r2SCAN gives the neutral point defect As_{i} in GaAs [R-3m, rhombohedral] (28-atom supercell) a calculated energy of the lowest unoccupied state relative to the highest occupied state of 0.000 eV. PBE+D3 predicts that the point defect Pb_{Au} in Au2S [Pn-3m, cubic] (1 of 16 replaced) has a calculated energy of the lowest unoccupied state relative to the highest occupied state of 0.000 eV. LDA predicts that the neutral point defect Sn_{i} in SnSSe [P3m1, trigonal] (24-atom supercell) has a calculated energy of the lowest unoccupied state relative to the highest occupied state of 0.000 eV. PBEsol predicts that the point defect Ge_{Ga} (site 1 of 2) in Ga2InP3 [P3m1, trigonal] (1 of 8 replaced) has a calculated energy of the lowest unoccupied state relative to the highest occupied state of 0.000 eV. LDA predicts that BiSbSTe2 [R3m] has a calculated energy of the lowest unoccupied state relative to the highest occupied state of 0.169 eV. PBEsol gives the neutral point defect Si_{C} (site 1 of 6) in SnSi5C6 [Cm, monoclinic] (24-atom supercell) a calculated energy of the lowest unoccupied state relative to the highest occupied state of 0.000 eV. HSE06 gives the neutral point defect In_{Ga} in In3GaP4 [Cm, monoclinic] (32-atom supercell) a calculated energy of the lowest unoccupied state relative to the highest occupied state of 1.527 eV. r2SCAN gives the neutral point defect Sr_{Ba} (13-fold site) in Ba2SrCdGe4Si [Cm, monoclinic] (27-atom supercell) a calculated energy of the lowest unoccupied state relative to the highest occupied state of 0.000 eV. PBEsol predicts that S substituting for P in NbP [Fdd2] (under +0.75% of biaxial strain in the (110) plane, 25% S) has a calculated energy of the lowest unoccupied state relative to the highest occupied state of 0.000 eV. PBEsol predicts that the point defect Se_{Sb} in InAlSb2 [P-4m2, tetragonal] (1 of 16 replaced) has a calculated energy of the lowest unoccupied state relative to the highest occupied state of 0.000 eV. PBE0 predicts that the point defect Zn_{Al} (site 4 of 5) in LiCuAl10O16 [P2/m, monoclinic] (1 of 10 replaced) has a calculated energy of the lowest unoccupied state relative to the highest occupied state of 4.254 eV, a cell spin magnetic moment of 1 Bohr magnetons and a maximum site-projected spin moment of 0.742 Bohr magnetons. LDA predicts that the point defect Cl_{Se} in gray selenium (Se) (1 of 27 replaced) has a calculated energy of the lowest unoccupied state relative to the highest occupied state of 0.000 eV.